Computed values

Compound; Symmetry; Case; Method; Remark; Result
NiPd3Si4; #6; Zn at the Si position (Zn_Si) (site 2 of 4), 1 in 16; r2SCAN+SOC; doubtful: it includes the strain energy of another functional's geometry; ΔE_sub -0.20 eV
In3Al3P4As2; P3m1; Si substituting for P (site 4 of 4), 1 in 12; DD-RSH-CAM; -; "computed largest spacing between adjacent energy levels near the Fermi level 1.334 eV; computed occupied-unoccupied gap 0.000 eV"
(10-11)-oriented Co6Si6Zr surface; #191; 11.0 Å film; DFT-r2SCAN; doubtful: it includes the strain energy of another functional's geometry; surface energy σ 2.18 J m⁻²
(110)-oriented CoSnTcTi surface; #216; 8.7 Å film; AM05; -; work function 4.11 eV